Calculated properties

r2SCAN on HSE06 geometries gives interstitial hydrogen neighboring a substitutional gallium impurity at the aluminum site in wurtzite aluminum nitride (No. 186) (charge 0, spin 1/2, about Cs symmetry, nucleus: H with 3 Al at 1.97 Å and 3 N at 2.11 to 2.12 Å, part of the defect and with the most spin) (remark: this charge is never the stable one) an isotropic hyperfine constant a of the ¹H nucleus of 1169 MHz, a T(¹H) (A∥ = A_iso + 2T) of -0.18 MHz and a ∫(ρ↑ − ρ↓) dV over the atom's Voronoi cell of 0.529 electrons.